compound & space group & system & theory & remark & result \\
\hline
Sr$_{3}$Al$_{3}$Ge$_{2}$SbO$_{14}$ & #150 & Sc incorporated on the Sr sublattice, 1 of 6 replaced & optB88-vdW & doubtful: it includes the strain energy of another functional's geometry & substitution energy E$_{sub}$ 1.02 eV \\
Cs$_{2}$BaI$_{4}$ & #12 & (0 1 0) surface, film thickness 12.7 Å & r2SCAN+D4 & - & IP 5.62 eV \\
VAgAl$_{2}$ & #123 & (1 1 0) surface, film thickness 7.8 Å & r2SCAN+D3(BJ)-ATM & - & mean density of states in a window of roughly ±0.2 eV centred on E$_{F}$ 0.477 states/eV per atom \\
Pb$_{4}$Sn$_{4}$Se$_{2}$Te$_{5}$S & #12 & - & CAM-B3LYP & - & volume per atom 32.4 Å3/atom \\
YGeS & #139 & (1 0 0) surface, film thickness 5.6 Å & HSE06 hybrid DFT & doubtful & mean density of states in a window of roughly ±0.2 eV centred on E$_{F}$ 0.275 states/eV per atom \\
YNi6Ge6 & P-31m & neutral Ni vacancy, 39-atom cell, from the pure elements & HSE06 hybrid DFT & doubtful: it includes the strain energy of another functional's geometry & formation energy E$_{f}$ 1.08 eV \\
Y$_{3}$Au$_{3}$Ag$_{3}$InGa$_{2}$ & #44 & - & r2SCAN meta-GGA & - & volume per atom 20.0 Å3/atom \\
Mn5Si & P4/mmm & - & MACE-MPA-0 (machine-learned potential) & - & VRH shear modulus G 83.74 GPa; Young's modulus (Voigt–Reuss–Hill average) 215.7 GPa; C11 214.7 GPa; C12 140.9 GPa; C13 144.1 GPa; C33 240.3 GPa \\
Sc2RuCo & Fm-3m & (110) surface, 6.6 Å film & AM05 & - & mean density of states in a window of roughly ±0.2 eV centred on E$_{F}$ 1.329 states/eV per atom \\
La$_{2}$GaAl$_{5}$ & #38 & - & r2SCAN meta-GGA & - & mean density of states in a window of roughly ±0.4 eV centred on E$_{F}$ 0.304 states/eV per atom \\
Pt$_{2}$Au$_{3}$Ag$_{2}$ & #12 & - & r2SCAN meta-GGA & - & formation enthalpy -0.05 eV atom⁻¹ \\
Hf$_{2}$Cu$_{2}$Ga & #127 & - & GGA-PBEsol & without LO-TO splitting & highest optical phonon frequency at Γ 250 cm⁻¹ \\
Pt2Al3 & P-3m1 & Zn substituting for Pt, 8.33% Zn & GGA-PBEsol & - & mean density of states in a window of roughly ±0.4 eV centred on E$_{F}$ 0.191 states/eV per atom \\
Ga$_{4}$AlN$_{2}$As$_{3}$ & #160 & (11$\bar{2}$0) surface, film thickness 7.3 Å & GGA-PBEsol & - & E$_{vac}$ − E$_{CBM}$ 3.99 eV \\
BaAlSnH & #156 & (11$\bar{2}$0) surface, film thickness 9.1 Å & HISS & - & IP 4.12 eV \\
ZnO & #61 & (0 1 0) surface, film thickness 9.6 Å & r2SCAN meta-GGA & - & specific surface energy 0.93 J/m2 \\
α-B & #166 & substitutional Fe atom (6-fold site), 1 of 48 replaced & SCAN+rVV10 & - & M$_{tot}$ per cell 1 μB; largest on-site spin moment 0.727 μB \\
LaZnSi & P63/mmc & Ge substituting for Si, 1 in 12 & HSE12s & - & mean density of states in a window of roughly ±0.4 eV centred on E$_{F}$ 0.506 states/eV per atom \\
Ca$_{2}$YAg & #99 & neutral Y vacancy, 32-atom simulation cell & r2SCAN meta-GGA & - & mean density of states in a window of roughly ±0.4 eV centred on E$_{F}$ 0.985 states/eV per atom \\
GeSi$_{2}$ & #164 & - & GFN1-xTB (tight binding) & - & computed largest gap near E$_{F}$ 0.228 eV; computed E$_{LUMO}$ − E$_{HOMO}$ 0.228 eV \\
HfNi$_{2}$Cu & #139 & (1 0 0) surface, film thickness 5.6 Å & r2SCAN meta-GGA & - & ⟨d$_{NN}$⟩ 2.533 Å; film thickness t from the outermost nuclear positions 3.984 Å; shortest interatomic distance 2.446 Å \\
NaGeSbO$_{5}$ & #15 & Ga incorporated on the Ge sublattice, 1 of 6 replaced & PET-OMat-S (machine-learned potential) & - & substitution energy E$_{sub}$ 1.19 eV \\
W$_{6}$Mo & #69 & Ta incorporated on the Mo sublattice, 14.3% Ta doping & GGA-PBEsol & - & mean density of states in a window of roughly ±0.4 eV centred on E$_{F}$ 0.479 states/eV per atom \\
PdSe$_{6}$Br$_{2}$ & #2 & S incorporated on the Br sublattice, 1 of 6 replaced & rVV10 & doubtful: the moment doesn't fit the electron count, so bands are partly filled on this k-mesh & computed largest gap near E$_{F}$ 0.254 eV; computed E$_{LUMO}$ − E$_{HOMO}$ 0.000 eV \\